[r²SCAN] InGa4Sb3Te3 (Pmm2): crystallographic density Dx = 5.385 g/cm3, nearest-neighbor distance averaged over all atoms = 2.641 Å, lattice parameter along the a axis = 4.335 Å, unit-cell edge length b = 13.03 Å, lattice parameter c = 6.232 Å, average distance from Ga to its 4 nearest neighbors = 2.658 Å
[PBEsol] rhombohedral SnTe: crystallographic density Dx = 6.568 g/cm3, lattice parameter along the a axis = 4.448 Å, lattice parameter c = 10.90 Å [lab value: SnTe (Fm-3m): density 6.44 g/cm³]
[PBEsol] LiNaKSb (R3m): crystallographic density Dx = 2.468 g/cm3, nearest-neighbor distance averaged over all atoms = 3.064 Å, lattice parameter along the a axis = 4.995 Å, lattice parameter c = 17.82 Å, avg. NN distance at the Sb site (6 neighbors) = 2.995 Å
[r²SCAN] SrZrN2 (P4/nmm): crystallographic density Dx = 5.035 g/cm3, nearest-neighbor distance averaged over all atoms = 2.180 Å, lattice parameter along the a axis = 4.059 Å, lattice parameter c = 8.283 Å, avg. NN distance at the Zr site (5 neighbors) = 2.142 Å
[r²SCAN] AlRu (P4/mmm): crystallographic density Dx = 8.011 g/cm3, nearest-neighbor distance averaged over all atoms = 2.583 Å, lattice parameter along the a axis = 2.980 Å, lattice parameter c = 2.989 Å, avg. NN distance at the Ru site (12 neighbors) = 2.716 Å [lab value: AlRu (CsCl type (B2), Pm-3m): density 7.87 g/cm³ (theoretical density)]
[HSE06] ScZnAgSe3 (Cm): crystallographic density Dx = 4.785 g/cm3, nearest-neighbor distance averaged over all atoms = 2.509 Å, lattice parameter along the a axis = 13.89 Å, unit-cell edge length b = 4.197 Å, lattice parameter c = 6.013 Å, angle β between the conventional lattice vectors a and c = 115.7 °
[r²SCAN] Y4SbS3 (Cmmm): crystallographic density Dx = 5.110 g/cm3, nearest-neighbor distance averaged over all atoms = 2.794 Å, lattice parameter along the a axis = 8.113 Å, unit-cell edge length b = 11.42 Å, lattice parameter c = 4.023 Å, avg. NN distance at the Sb site (6 neighbors) = 2.985 Å
[r²SCAN] ordered Ba0.5Ca0.5CuP (P-3m1): crystallographic density Dx = 4.904 g/cm3, nearest-neighbor distance averaged over all atoms = 2.637 Å, lattice parameter along the a axis = 4.096 Å, lattice parameter c = 8.538 Å, avg. NN distance at the Ca site (12 neighbors) = 3.045 Å